Simulation summary

Calculations on O-deficient site (V_O) with added H close to the a-Al2O3/a-In3GaZn2O8 interface (1.3 Å into the amorphous Al2O3 from interface 1) with HISS (remark: one site in one model; the defect moves or rebonds away from this site; a lower state of another sort isn't counted; a lower structure may be missing; the passivant doesn't stay bonded at the defect; includes a wider rearrangement of the stack; not checked against measurements) yield a passivation reaction energy referenced to H2 molecules, with the Fermi level at mid-gap of amorphous In3GaZn2O8 (negative = exothermic) of -2.21 eV. Calculations on O on C's site with added H near the interface of nitrided SiO2 on the polar faces of 4H-SiC (6.8 Å into the 4H-SiC from interface 1, the Si face, (0001), of 4H-SiC against nitrided SiO2) with HSE06 hybrid DFT (remark: one site in one model; the passivant doesn't stay bonded at the defect; not checked against measurements) yield a reaction energy ΔE for passivation with H2 molecules as the atom reservoir (ΔE < 0 if exothermic, E_F at midgap in 4H-SiC) of 0.47 eV. Calculations on an O vacancy with added H near the interface of Al2O3 on In0.5Ga0.5As(110) (0.3 Å into the amorphous Al2O3 from interface 1, the upper (110) face of In0.5Ga0.5As against Al2O3) with HSE06 hybrid DFT (remark: one site in one model; includes a wider rearrangement of the stack; the passivant doesn't stay bonded at the defect; its depth differs with its charge; not checked against measurements) yield an energy change upon passivation, with atoms supplied by or released as H2 molecules and the Fermi energy at the center of the In0.5Ga0.5As bandgap (negative when exothermic) of -0.42 eV. With HSE06 hybrid DFT, we obtain for a Si dangling bond (backed by two N and one O) with added H near the interface of Si2N2O on Si(001) (3.4 Å into the amorphous Si2N2O from interface 2) (remark: one site in one model; a lower structure may be missing; not checked against measurements) a passivation energy relative to H2 molecules (negative if exothermic) with the Fermi level at Si midgap of -0.20 eV. With r2SCAN meta-GGA, we obtain for an ordinary Si-Si bond with 2 additional hydrogen atoms close to the interface between SiO2 and Si0.75Ge0.25(001) coherently strained to Si (1.5 Å into the Si0.75Ge0.25 from interface 1) (remark: one site in one model; includes a wider rearrangement of the stack; its depth differs with its charge; not checked against measurements) an energy change upon passivation, with atoms supplied by or released as H2 molecules and the Fermi energy at the center of the Si0.75Ge0.25 bandgap (negative when exothermic) of 0.60 eV. With r2SCAN+rVV10, we obtain for V_N+H near the h-BN/1L-MoS2 interface (1.8 Å into the h-BN from interface 1) (remark: one site in one model; includes a wider rearrangement of the stack; its depth differs with its charge; not checked against measurements) an E_pass with H2 molecules, E_F at midgap of monolayer MoS2, negative means exothermic of 0.12 eV. With r2SCAN meta-GGA, we obtain for N on O's site with added H near the interface of amorphous HfO2 on amorphous In2O3 (5.5 Å into the amorphous In2O3 from interface 1) (remark: one site in one model; includes a wider rearrangement of the stack; an unsure charge correction; the passivant doesn't stay bonded at the defect; not checked against measurements) a passivation reaction energy referenced to H2 molecules, with the Fermi level at mid-gap of amorphous In2O3 (negative = exothermic) of -2.35 eV. Calculations on Pt on Si's site with added H near the interface of Si4O5N2 on Si(001) (3.4 Å into the Si from interface 1) with HISS (remark: one site in one model; not checked against measurements) yield a passivation energy relative to H2 molecules (negative if exothermic) with the Fermi level at Si midgap of -0.08 eV. With HSE06 hybrid DFT, we obtain for a complex of one nitrogen vacancy and 2 hydrogen atoms near the interface of Si3N4 on Si(001) (2.1 Å into the amorphous Si3N4 from interface 1) (remark: one site in one model; the defect moves or rebonds away from this site; includes a wider rearrangement of the stack; not checked against measurements) a passivation energy relative to H2 molecules (negative if exothermic) with the Fermi level at Si midgap of -0.86 eV.